DFT results

Task: estimate the DFT-PBE result for Ag4Bi (Ccce, orthorhombic).
Answer: N(E) within ~0.2 eV of E_F 0.324 states/eV per atom

Task: estimate the PET-OMAD-S (machine-learned potential) result for YCd4SbO4 (P4/mmm, tetragonal).
Answer: volume 18 Å^3/atom

Q: What does PET-OMat-S (machine-learned potential) give for SrHfSb2Se2 (P4mm)?
A: The volume is 26 Å^3/atom.

Task: estimate the MS2 result for Ta3W5 (Pmmm, orthorhombic).
Answer: ΔH_f -0.1 eV per atom

Task: estimate the DFT (r2SCAN) result for SnSi5 (P3m1, trigonal) (+3.6% [0001]/[11-20] shear strain).
Answer: strain energy per atom 4.624 meV per atom and tangential stress 1.843 GPa

Task: estimate the EAM (force field) result for CoPd2Ni (P2/m, monoclinic).
Answer: volume 13 Å^3/atom

Q: What does DFT-PBEsol give for Mg3CdF8 (Cmmm) (+1.5% uniaxial strain along [100])?
A: The volume is 12 Å^3/atom.

Q: What does DFT-PBE give for MnCoC2O6 (R-3) (-1.5% biaxial strain in the (0001) plane)?
A: The volume is 10 Å^3/atom.